Simulation summary

Task: estimate the r2SCAN meta-GGA result for La4IrGa12 (space group Im-3m).
Answer: shear modulus G 54.6 GPa, Young's modulus 133 GPa, Poisson's coefficient ν 0.22, crystallographic density D_x 7.55 g/cm³, bulk modulus 78.3 GPa and universal anisotropy index A^U 0.00

Q: What does r2SCAN meta-GGA give for BaSr19 (space group P4/mmm)?
A: The average volume of barium atoms by Bader partitioning is 51.8 Å³ and the average volume of strontium atoms by Bader partitioning is 58.1 Å³.

Q: What does r2SCAN+rVV10 give for Gd2H2ICl3 (space group P3m1, No. 156)?
A: The hole effective mass m_h* in the (001) plane is 1.1 mₑ.

Q: What does r2SCAN+rVV10 give for BiZrY (space group I4/mmm, No. 139)?
A: The plasma energy is 2.40 eV, the Fermi velocity v_F (rms) is 2.71 ×10⁵ m/s, the interconnect figure of merit ρλ is 25.5 ×10⁻¹⁶ Ω m², the smallest principal plasma frequency is 1.84 eV, the Drude plasma energy (maximum over directions) is 2.64 eV and the resistivity × MFP along the best axis is 21.4 ×10⁻¹⁶ Ω m².

Q: What does r2SCAN meta-GGA give for Mo2LuNaO8 (space group I-4, No. 82)?
A: The calculated band gap E_g is 3.4 eV.

Task: estimate the r2SCAN meta-GGA result for ZnCoKH6 (space group P312, No. 149).
Answer: average volume of potassium atoms by Bader partitioning 21.7 Å³, average volume of cobalt atoms by Bader partitioning 11.4 Å³, average volume of zinc atoms by Bader partitioning 12.5 Å³ and average volume of hydrogen atoms by Bader partitioning 8.2 Å³

Q: What does r2SCAN meta-GGA give for Hf3NbZn4 (space group P4/mmm)?
A: The average QTAIM charge of Hf is 1.11 e, the average QTAIM charge of Nb is 0.51 e and the average QTAIM charge of Zn is -0.96 e.

Q: What does r2SCAN meta-GGA give for RhCrTa6 (space group I4/mmm, No. 139)?
A: The interband part of Im ε(ω) at a photon energy of 3 eV is 17 and the interband part of Im ε(ω) at a photon energy of 5 eV is 12.

Q: What does r2SCAN + SOC give for TlCsAsH (space group P3m1, No. 156)?
A: The SOC-induced valence-band spin splitting is 27 meV, the CB spin splitting is 73 meV and the conduction-band spin-splitting coefficient α is 1.2 eV Å.

Q: What does r2SCAN meta-GGA give for V5RbSe8 (space group C2/m, No. 12)?
A: The plasma energy is 0.51 eV, the Fermi velocity v_F (rms) is 1.21 ×10⁵ m/s, the interconnect figure of merit ρλ is 258 ×10⁻¹⁶ Ω m², the smallest principal plasma frequency is 0.41 eV, the Drude plasma energy (maximum over directions) is 0.61 eV and the resistivity × MFP along the best axis is 188 ×10⁻¹⁶ Ω m².

Q: What does r2SCAN meta-GGA give for ZnRhY2 (space group P4/mmm, No. 123)?
A: The plasma energy is 5.19 eV, the Fermi velocity v_F (rms) is 6.17 ×10⁵ m/s, the interconnect figure of merit ρλ is 11.6 ×10⁻¹⁶ Ω m², the smallest principal plasma frequency is 4.59 eV, the Drude plasma energy (maximum over directions) is 5.47 eV and the resistivity × MFP along the best axis is 10.5 ×10⁻¹⁶ Ω m².

Task: estimate the r2SCAN meta-GGA result for Ir3Ni2Y (space group P6/mmm, No. 191).
Answer: principal component of the electric field gradient at the yttrium site 3.66 ×10²¹ V/m², Y-site field-gradient asymmetry parameter 0.00, principal component of the electric field gradient at the nickel site -0.45 ×10²¹ V/m², Ni-site field-gradient asymmetry parameter 0.00, Ni quadrupolar coupling magnitude 1.75 MHz and highest zero-field quadrupole resonance frequency of the Ni nuclei 0.874 MHz

Task: estimate the r2SCAN meta-GGA result for SnInSr (space group P-6m2, No. 187).
Answer: DOS at the Fermi level 0.39 per eV per atom

Task: estimate the r2SCAN meta-GGA result for Ti3GaC (space group P2/m).
Answer: small-sphere absorption in water over the 400–700 nm range 13 μm²/μm³ and small-sphere absorption in water over the 700–1350 nm range 5.0 μm²/μm³

Q: What does r2SCAN meta-GGA give for Ca4CuAu3 (space group Pmm2)?
A: The plasma energy is 4.48 eV, the Fermi velocity v_F (rms) is 5.69 ×10⁵ m/s, the interconnect figure of merit ρλ is 15.8 ×10⁻¹⁶ Ω m², the smallest principal plasma frequency is 3.76 eV, the Drude plasma energy (maximum over directions) is 5.47 eV and the resistivity × MFP along the best axis is 11.1 ×10⁻¹⁶ Ω m².

Q: What does r2SCAN+U give for CeMo3B4O12 (space group R32, No. 155)?
A: The E above hull is 27 meV/atom and the crystallographic density D_x is 4.89 g/cm³.

Q: What does r2SCAN meta-GGA give for BiPd4Ca2Sb3 (space group P-4m2, No. 115)?
A: The resistivity × MFP, worst axis is 24.9 ×10⁻¹⁶ Ω m².

Q: What does r2SCAN meta-GGA give for AlGa2Ta (space group I-4m2, No. 119)?
A: The interband part of Im ε(ω) at a photon energy of 0.5 eV is 4.8, the interband part of Im ε(ω) at a photon energy of 0.75 eV is 8.8, the interband part of Im ε(ω) at a photon energy of 1 eV is 14, the interband part of Im ε(ω) at a photon energy of 1.25 eV is 13, the interband part of Im ε(ω) at a photon energy of 1.5 eV is 13 and the interband part of Im ε(ω) at a photon energy of 2 eV is 25.

Q: What does r2SCAN+rVV10 shifted to the HSE06 gap give for BGGSe (space group P1, No. 1)?
A: The zero-frequency electronic refractive index is 2.58, the electronic part of the relative permittivity (ε_el) is 6.67, the n(589 nm) is 2.79, the Δn (long-wavelength limit) is 0.095, the Δn at 589 nm is 0.132 and the V_d is 8.9.

Q: What does r2SCAN meta-GGA give for CoZrScSi2 (space group C2/m, No. 12)?
A: The elastic stiffness C46 is 1.9 GPa.

Q: What does r2SCAN meta-GGA give for GaIr2Ca2 (space group C2/c, No. 15)?
A: The minimum iridium–gallium bond distance d_min is 2.51 Å and the minimum calcium–iridium bond distance d_min is 2.97 Å.

Q: What does HSE06 hybrid DFT give for TiBiCaO5 (space group P21/c, No. 14)?
A: The calculated band gap with SOC is 0.00 eV.

Task: estimate the r2SCAN+rVV10 result for Y6ScTe8 (space group Fm-3m).
Answer: average volume of yttrium atoms by Bader partitioning 16.9 Å³, average volume of scandium atoms by Bader partitioning 12.9 Å³ and average volume of tellurium atoms by Bader partitioning 42.4 Å³

Task: estimate the r2SCAN meta-GGA result for Pd5Ti3 (space group P4/mmm, No. 123).
Answer: average volume of titanium atoms by Bader partitioning 9.8 Å³ and average volume of palladium atoms by Bader partitioning 18.7 Å³